DFT results

r2SCAN+rVV10 gives the reaction CH3* → CH2* + H* (decomposition of an adsorbed fragment; the group's H moves to a surface C atom that is bonded to its site) at two bonded surface atoms (C-CH3 and bare C) on otherwise H-terminated C(110) diamond surface (1.07 nm² surface cell) a ZPVE correction to the barrier of -0.16 eV and a zero-point correction to the reaction energy of -0.02 eV. r2SCAN+rVV10 gives the reaction O-H* + AlMe2Cl → O-AlMeCl* + CH4 (first ligand exchange) on OH-covered a-HfO<sub>2</sub> with 6.7 OH sites per nm² (1.19 nm² surface cell) (remark: one patch of a glass that a learned potential made; other bonds change too) a vibrational zero-point contribution to the energy barrier from the adsorbed state of -0.10 eV, a vibrational zero-point contribution to the saddle-point energy relative to the reactants at infinite separation of -0.02 eV and a vibrational zero-point energy of the separated products relative to the separated reactants of 0.07 eV. r2SCAN+rVV10 predicts that the reaction OH* + H* → O* + H2(g) (elimination from an adsorbed fragment; the group's H leaves with the other site's H) at two bonded surface atoms (In-OH and N-H) on otherwise clean (10-10)-oriented InN surface (surface cell area 1.61 nm²) (remark: the surface rearranged as it relaxed) has a ZPE correction to the activation barrier, measured from the start of the path of -0.28 eV. r2SCAN+rVV10 predicts that the reaction Sn-O-H* + AlMe3 → Sn-O-AlMe2* + CH4 (next cycle's ligand exchange; following O-H* + SnCl4 → O-SnCl3* + HCl and then O-SnCl3* + H2O → O-SnCl2(OH)* + HCl and then O-SnCl2(OH)* + H2O → O-SnCl(OH)2* + HCl and then O-SnCl(OH)2* + H2O → O-Sn(OH)3* + HCl; the grafted Sn is bonded to one O and one OH of the surface) on (101) surface of α-cristobalite SiO<sub>2</sub> with 4.9 Q³ silanols per nm² (1.63 nm² surface cell) (remark: the starting surface has a lower form) has a vibrational zero-point contribution to the energy barrier from the adsorbed state of -0.09 eV, a vibrational zero-point contribution to the saddle-point energy relative to the reactants at infinite separation of -0.04 eV, a change in zero-point energy upon adsorption, before any reaction of 0.05 eV and a vibrational zero-point energy of the separated products relative to the separated reactants of 0.03 eV.